Calculations on In₂HgMg₃Gd₃ (space group P6̄2m) with r2SCAN yield a principal component of the electric field gradient at the gadolinium site of -9.79 ×10²¹ V/m², an EFG asymmetry (Gd) of 0.86, a size of the Gd NMR quadrupolar coupling CQ of 301 MHz, a maximum gadolinium nuclear quadrupole resonance (NQR) frequency of 168 MHz, a principal component of the electric field gradient at the magnesium site of 0.12 ×10²¹ V/m² and an EFG asymmetry (Mg) of 0.87.

Calculations on Al₃AuPdNiHf₃ (space group P6̄) with r2SCAN yield a bulk modulus K of 155 GPa.

With r²SCAN+U+rVV10, we obtain for CoNaRbBr₄ (space group P2₁/m) a Curie-Weiss temperature θCW of -6.1 K.

With r2SCAN, we obtain for Al₂YLa (space group Amm2) a DOS at EF of 0.70 per eV per atom.